Calculated properties

Rb3LaPu2S6 [C2/m] was studied in r2SCAN+rVV10, where its volume equals 29.1 Å³ per atom.

K3NbBr2Cl6 [C2/m] was studied in r2SCAN+rVV10, where its volume equals 31.6 Å³ per atom.

spinel ZnSc2Te4 was studied in r2SCAN+rVV10, where its volume equals 29.6 Å³ per atom.

Within r2SCAN+rVV10, LiScGeS3 [P2_1/m] is found to have a volume of 19.6 Å³ per atom.

Within DFT-r2SCAN, MgAg5Zn [P4/mmm] is found to have a volume of 17.9 Å³ per atom.

Sc4RhPt2 [R-3m] was studied in DFT-r2SCAN, where its volume equals 19.2 Å³ per atom.

Ce2USe5 [Pnma] was studied in r2SCAN+rVV10, where its volume equals 25.9 Å³ per atom.

LaYRhIr [F-43m] was studied in DFT-r2SCAN, where its volume equals 21.5 Å³ per atom.

Na2HfBr6 [P-31m] was studied in r2SCAN+rVV10, where its volume equals 30.2 Å³ per atom.

Within DFT-r2SCAN, La3Ga2Al9 [Immm] is found to have a volume of 21.0 Å³ per atom.

Within DFT-r2SCAN, V4AuAlC2 [P-6m2] is found to have a volume of 12.1 Å³ per atom.

Within DFT-r2SCAN, Ni3GeB [P6_3/mmc] is found to have a volume of 10.4 Å³ per atom.

Within DFT-r2SCAN, Nb3VMo4 [Pmmm] is found to have a volume of 16.1 Å³ per atom.

Na2U3S8 [C2/m] was studied in r2SCAN+rVV10, where its volume equals 27.1 Å³ per atom.

Within DFT-r2SCAN, Sr2Rh12Ge7 [P-6] is found to have a volume of 16.0 Å³ per atom.

C12H8AgAsF6N4S [P-1] was studied in r2SCAN+rVV10, where its volume equals 10.9 Å³ per atom.

Within r2SCAN+rVV10, C11H16N4O2S [P-1] is found to have a volume of 9.1 Å³ per atom.

Within DFT-r2SCAN, Ta8Al7 [P4_2/mnm] is found to have a volume of 16.9 Å³ per atom.

Within DFT-r2SCAN, ScHfCoRu [F-43m] is found to have a volume of 16.1 Å³ per atom.

Within DFT-r2SCAN, BaAg2Al [R-3m] is found to have a volume of 26.9 Å³ per atom.

Within r2SCAN+rVV10, Ba4UN4 [C2/m] is found to have a volume of 26.1 Å³ per atom.

Tl2PbInBr6 [R3] was studied in r2SCAN+rVV10, where its volume equals 35.8 Å³ per atom.

Within DFT-r2SCAN, Li-exchanged natrolite (Li2Al2Si3O10·2H2O) is found to have a volume of 11.5 Å³ per atom.

Within DFT-r2SCAN, Nb2CrMn3 [R-3m] is found to have a volume of 14.2 Å³ per atom.